Within ωB97M-V//ωB97X-D3(BJ), gaseous LaMe (name: methyllanthanum) (remark: not checked against measurements) is found to have an adiabatic ionisation potential (AIP) of 5.35 eV, an EA_vert of 0.45 eV and an EA (adiabatic) of 0.53 eV.
the reaction TaBr5(g) → TaBr4(g) + Br(g) was studied in ωB97M-V//ωB97X-D3(BJ) (remark: not checked against measurements), where its D_0 equals 2.61 eV.
Within CCSD(T)//ωB97X-D3(BJ), the reaction BO2(g) + e⁻ → O⁺(g) + BO⁻(g) + e⁻ (remark: not checked against measurements) is found to have a 0 K thermochemical threshold energy of 16.40 eV.
Within r2SCAN+rVV10//rev-vdW-DF2, the reaction MoO2(acac)2* + O* → MoO2(CH3C(O)CHC(CH2)O)(acac)* + OH* on Mo(111) (acac: acetylacetonate) (remark: this method puts whole depositions too far uphill) is found to have a reaction energy with each species adsorbed separately of -0.80 eV.